Simulation summary

LaNi2Al3 (P6/mmm) by r2SCAN => density 5.545 g/cm3, mean nearest-neighbor separation 2.638 Å, a 5.378 Å, unit-cell edge length c 4.031 Å, avg. NN distance at the Ni site (6 neighbors) 2.544 Å
MoAl (Cmcm) by r2SCAN => density 6.757 g/cm3, mean nearest-neighbor separation 2.601 Å, a 2.735 Å, unit cell dimension b 10.06 Å, unit-cell edge length c 4.395 Å, avg. NN distance at the Al site (9 neighbors) 2.713 Å
Sn2Si7Ge (Cm) by r2SCAN => density 3.662 g/cm3, mean nearest-neighbor separation 2.402 Å, a 13.34 Å, unit cell dimension b 4.011 Å, unit-cell edge length c 9.843 Å, lattice angle β of the conventional cell 119.3 deg
ZnGaAlSeS2Te (P1) by r2SCAN => density 4.229 g/cm3, mean nearest-neighbor separation 2.356 Å, a 5.565 Å, unit cell dimension b 5.648 Å, unit-cell edge length c 6.567 Å, avg. NN distance at the Zn site (4 neighbors) 2.464 Å
NbNi3Si4 (R3) by r2SCAN => density 6.284 g/cm3, mean nearest-neighbor separation 2.365 Å, a 6.425 Å, unit-cell edge length c 8.456 Å, avg. NN distance at the Ni site (13 neighbors) 2.653 Å
ZrTiNi (P4/nmm) by r2SCAN => density 6.658 g/cm3, mean nearest-neighbor separation 2.655 Å, a 3.082 Å, unit-cell edge length c 10.39 Å, avg. NN distance at the Ni site (13 neighbors) 2.849 Å
WO2 (I4/mmm) by r2SCAN+rVV10 => density 12.24 g/cm3, mean nearest-neighbor separation 2.119 Å, average distance from W to its 3 nearest neighbors 2.119 Å [measured: WO2 (δ, P21/c): density = 10.82 g/cm³ (theoretical (X-ray) density)]
BaLaAg2Sn2 (P-3m1) by PBEsol => density 7.180 g/cm3, mean nearest-neighbor separation 3.036 Å, a 4.879 Å, unit-cell edge length c 8.183 Å, avg. NN distance at the Ag site (3 neighbors) 2.818 Å
CsInCdBr6 (P312) by HSE06 => density 3.861 g/cm3, mean nearest-neighbor separation 2.815 Å, a 7.122 Å, unit-cell edge length c 8.220 Å, avg. NN distance at the In site (6 neighbors) 2.697 Å
KAlMo2O8 (P-3m1) by HSE06 => density 3.312 g/cm3, mean nearest-neighbor separation 1.854 Å, a 5.551 Å, unit-cell edge length c 7.252 Å, avg. NN distance at the K site (12 neighbors) 3.076 Å [measured: density = 3.4 g/cm³ (X-ray density), a = 5.545, c = 7.07 Å (X-ray diffraction)]
Sn5Ge4C3 (P3m1) by r2SCAN => density 6.329 g/cm3, mean nearest-neighbor separation 2.320 Å, a 3.268 Å, unit-cell edge length c 26.10 Å, avg. NN distance at the C site (4 neighbors) 2.060 Å
Ti3Cu (P4/mmm) by r2SCAN => density 5.465 g/cm3, mean nearest-neighbor separation 2.737 Å, a 2.891 Å, unit-cell edge length c 7.530 Å, avg. NN distance at the Ti site (12 neighbors) 2.837 Å [measured: a = 4.16, c = 3.59 Å (CuTi3 type)]